First-principles data

## F-transfer step from adsorbed SiH2F to the Rh(211) surface, SiH2F* → SiH2* + F*
r2SCAN+rVV10//rev-vdW-DF2 results
remark: the same calculation in rev-vdW-DF2 missed its lab check; a bond is so stretched that an adsorbate may be little more than its pieces; only an estimate, as no saddle converged; the slab's lower magnetic state isn't used
energy barrier for the surface reaction from the adsorbed initial state: 1.21 eV

## H-transfer step from adsorbed CH2OH to the Ru(10-11) surface, CH2OH* → CHOH* + H*
r2SCAN+rVV10//rev-vdW-DF2 results
remark: the same calculation in rev-vdW-DF2 missed its lab check
energy barrier for the surface reaction from the adsorbed initial state: 0.34 eV

## H-transfer step from adsorbed CH2CCHCCH to the Mo(110) surface, CH2CCHCCH* → CHCCHCCH* + H*
r2SCAN+rVV10//rev-vdW-DF2 results
remark: the same calculation in rev-vdW-DF2 missed its lab check
energy barrier for the surface reaction from the adsorbed initial state: 0.22 eV
transition-state energy relative to the gas-phase reactant: -6.28 eV

## Cl-transfer step from adsorbed BHCl to the Co(0001) surface, BHCl* → BH* + Cl*
r2SCAN+rVV10//rev-vdW-DF2 results
remark: the same calculation in rev-vdW-DF2 missed its lab check
energy barrier for the surface reaction from the adsorbed initial state: 0.35 eV

## the reaction AlF2* → AlF* + F* on Al-terminated RuAl(100)
r2SCAN+rVV10//rev-vdW-DF2 results
remark: the same calculation in rev-vdW-DF2 missed its lab check
energy barrier for the surface reaction from the adsorbed initial state: 0.80 eV

## the reaction SiH4* → SiH3* + H* on Ir(111) precovered with 7.8 Si per nm², 1.03 nm² cell
RPBE//rev-vdW-DF2 results
remark: the reactant is unbound in this method, so this means little
energy barrier for the surface reaction from the adsorbed initial state: 0.39 eV

## Si2Cl6* ⟶ SiCl2SiCl3* + Cl* at the Si-terminated (011) facet of IrSi (lattice constants b < a < c)
optB88-vdW//rev-vdW-DF2 results
remark: the same calculation in rev-vdW-DF2 missed its lab check
energy barrier for the surface reaction from the adsorbed initial state: 0.72 eV
transition-state energy relative to the gas-phase reactant: 0.00 eV

## the reaction CH3CH2CH3* → CH3CH2CH2* + H* on Al/Ni-terminated NiAl(110)
optB88-vdW//rev-vdW-DF2 results
remark: the same calculation in rev-vdW-DF2 missed its lab check
energy barrier for the surface reaction from the adsorbed initial state: 1.45 eV
transition-state energy relative to the gas-phase reactant: 1.10 eV

## reaction Mo((CH3)3CN)(N(CH3)2)2* → Mo((CH3)3CN)(N(CH3)2)* + N(CH3)2* on Si-terminated tetragonal MoSi2(112)
optB88-vdW//rev-vdW-DF2 results
remark: the same calculation in rev-vdW-DF2 missed its lab check; the barrier may be too low, as DFT didn't follow the whole path
energy barrier for the surface reaction from the adsorbed initial state: 0.21 eV

## decomposition CH2NC(CH3)NCH2* → CH2NC(CH3)NCH* + H* over Ni-terminated δ-Ni2Si(100), indexed with b < a < c
optB88-vdW//rev-vdW-DF2 results
remark: the same calculation in rev-vdW-DF2 missed its lab check
energy barrier for the surface reaction from the adsorbed initial state: 0.99 eV

## hydrogen loss from adsorbed CHNH (CHNH* → CNH* + H*) on the Si/Ti-terminated C54-TiSi2(131) slab with bulk axes a < b < c
RPBE//rev-vdW-DF2 results
energy barrier for the surface reaction from the adsorbed initial state: 0.85 eV